DFT results

Formula & Space group & System & Functional & Result \\
\hline
RbSrCl₃ (001) & Pnma & thickness t = 3.8 Å & HISS & calculated smallest direct gap 5.911 eV \\
Si₆CSn₃Ge₂ & C2 & - & MGGAC & calculated electronic band gap 0.35 eV \\